DFT results

Zr6PdAl in #139
functional: r2SCAN
average Bader charge of Zr: 0.39 e
average Bader charge of Pd: -1.60 e
average Bader charge of Al: -0.76 e

La2Co3PtAs4 in #115
functional: r2SCAN
compression modulus: 128 GPa

NdAlGe2O7 in #14
functional: r2SCAN
n(Nd 5d) per atom summed over filled states: 1.1
barycentre of the filled part of the Nd 5d band referenced to the valence band edge Ev: -2.72 eV
n(Al 3p) per atom summed over filled states: 0.7
barycentre of the filled part of the Al 3p band referenced to the valence band edge Ev: -3.75 eV
n(Ge 4s) per atom summed over filled states: 0.6
barycentre of the filled part of the Ge 4s band referenced to the valence band edge Ev: -7.30 eV

PuIr3B2 in #191
functional: r2SCAN
ε′(633 nm): 5.4
imaginary permittivity ε″ at 633 nm: 18

La2MnZn3Ge4 in #115
functional: r2SCAN
free-carrier plasma frequency: 3.22 eV
rms electron group velocity at EF: 4.51 ×10⁵ m/s
product of resistivity and mean free path: 25.7 ×10⁻¹⁶ Ω m²
minimum plasma energy ħω_p: 1.39 eV
largest principal value of ωp: 3.82 eV
ρ0λ along the best axis: 19.3 ×10⁻¹⁶ Ω m²

La2NiPt3Zn4 in P-4m2
functional: r2SCAN
computed band-gap energy (incl. SOC): 0.00 eV

La2NSeF in #12
functional: r2SCAN shifted to the HSE06 gap
n (λ = 589 nm, E at 15° to a): 2.40
refractive index n for 589 nm light polarised at 51° to the c axis: 2.49
b-axis refractive index at 589 nm: 2.53

Sr2Pd2Au15 in R-3m
functional: r2SCAN
unscreened Drude plasma energy: 5.38 eV
unscreened plasma energy (minimum over polarisation directions): 4.86 eV
plasmonic quality factor −ε1/ε2 at 633 nm: 0.52
solar absorptance αs (opaque): 35 %
light transmittance τv of a 10 nm layer: 34 %
width of the hyperbolic region: 0.00 eV

Ca2LaInN in #123
functional: r2SCAN+rVV10
compression modulus: 60 GPa

NaNpGeO5 in #15
functional: HSE06
computed min. direct gap: 3.33 eV

Ca5In2Ga2 in #64
functional: r2SCAN
reflectivity for light of wavelength 450 nm: 58 %
reflectivity for light of wavelength 550 nm: 55 %
reflectivity for light of wavelength 633 nm: 53 %
reflectivity for light of wavelength 650 nm: 53 %

Hf2Rh3Ir3 in #47
functional: r2SCAN
average interband ε₂ between 800 and 2500 nm: 39

RbNa3Ga4Se6 in #12
functional: r2SCAN
band gap Eg neglecting spin-orbit coupling (r2SCAN): 1.73 eV

ordered CdBr1.5Cl0.5 in #6
functional: r2SCAN+rVV10
minimum Cd–Cl interatomic distance: 2.67 Å
minimum Cd–Br interatomic distance: 2.77 Å

Bi2(O2)F6 in #14
functional: r2SCAN
magnetic moment per atom: 0.00 μB per atom

ZnIn2Bi in #123
functional: r2SCAN+rVV10
Zn 3d projected DOS at the Fermi level (states/eV per Zn atom): 0.005
In 5s projected DOS at the Fermi level (states/eV per In atom): 0.11
In 5p projected DOS at the Fermi level (states/eV per In atom): 0.28
Bi 6s projected DOS at the Fermi level (states/eV per Bi atom): 0.041
Bi 6p projected DOS at the Fermi level (states/eV per Bi atom): 0.41

LuTaB4 in #71
functional: r2SCAN
mean atomic volume: 9.8 A^3/atom

CaMn5I12 in #12
functional: r2SCAN+U+rVV10
energy above the ground-state hull: 7 meV atom⁻¹
calculated density: 4.85 g/cc
heat of formation with spin-orbit effects included: -0.990 eV per atom

FrRa2Ni2F9 in #160
functional: r2SCAN+U
mean atomic volume: 15.9 A^3/atom

NaCo2TeO6 in #146
functional: HSE06
magnitude of the largest Co magnetic moment within atomic spheres: 2.60 μB

Gd4Cr4O11 in #1
functional: r2SCAN+U shifted to the HSE06 gap
n(0): 2.32
electronic dielectric constant: 5.40
index of refraction n for 589 nm light: 2.49
long-wavelength refractive-index anisotropy: 0.200
refractive-index anisotropy at 589 nm: 0.407
lowest photon energy with direct absorption coefficient α_dir ≥ 1 μm⁻¹: 2.63 eV

Rb3KCdCl6 in R-3c
functional: r2SCAN
band gap Eg neglecting spin-orbit coupling (r2SCAN): 4.82 eV

NbV2Ir3 in P4/mmm
functional: r2SCAN
main component Vzz of the EFG tensor at Nb: -2.36 ×10²¹ V/m²
EFG asymmetry parameter η at the Nb site: 0.00
absolute value of eQV_zz/h at the niobium nucleus: 18.3 MHz
position of the highest-frequency peak in the niobium NQR spectrum: 3.05 MHz
main component Vzz of the EFG tensor at V: 1.01 ×10²¹ V/m²
EFG asymmetry parameter η at the V site: 0.00

KCaCoCl5 in #15
functional: r2SCAN+U+rVV10
spacing between the uppermost valence band and the next one of like spin: 0.00 eV

FrTl5Br6 in C2/m
functional: r2SCAN+rVV10
mean Fr Bader volume: 43.4 Å³
mean Tl Bader volume: 33.7 Å³
mean Br Bader volume: 40.3 Å³

ordered VI0.5Br2.5 in #1
functional: r2SCAN+U+rVV10
ΔEf: -0.94 eV per atom

Cr2RuIr9 in P4/mmm, 193Ir Mössbauer spectrum
functional: r2SCAN
mean isomer shift δ with respect to metallic iridium: 0.56 mm/s

Sc3TiTa3N8 in #166
functional: r2SCAN
unscreened Drude plasma energy: 4.83 eV
unscreened plasma energy (minimum over polarisation directions): 4.00 eV
lowest plasmon frequency: 2.12 eV
transparency window width above the plasmon energy: 0.00 eV
plasmonic quality factor −ε1/ε2 at 633 nm: 0.68
solar absorptance αs (opaque): 47 %

LaCu3In2 in #65
functional: r2SCAN
ρλ figure of merit along the worst transport axis: 16.8 ×10⁻¹⁶ Ω m²

CsNaTiF6 in #57
functional: r2SCAN shifted to the HSE06 gap
lowest photon energy with direct absorption coefficient α_dir ≥ 1 μm⁻¹: 7.21 eV
computed energy difference ΔE (absorption onset minus band gap): 0.15 eV
lowest photon energy with direct absorption coefficient α_dir ≥ 10 μm⁻¹: 7.54 eV
589 nm absorption coefficient due to k-conserving transitions: 0.00 per μm
ideal solar conversion efficiency of a 0.5 micron thick PV cell without phonon-assisted absorption: 0.0 %

KNa2TlI4 in P2/m
functional: r2SCAN+SOC
electronic band gap at the r2SCAN+SOC level: 3.19 eV

Y4Mg2C in #65
functional: r2SCAN
ΔEf: -0.25 eV per atom